When NbW2Mo3 (C2/m) (-1.6% isotropic strain within the (001) plane) is calculated with PET-MAD-S 1.6 (machine-learned potential), the volume is 15.8 Å³/atom.